DFT results

When FePt2Sb (I4/mmm) is calculated with PBEsol, the elastic constant C12 is 164.6 GPa, the elastic constant C13 is 138.8 GPa, the elastic constant C33 is 277.9 GPa, the elastic constant C44 is 34.17 GPa, the largest spin moment on one atom is 2.713 μB and the Poisson's ratio (Hill average) is 0.374.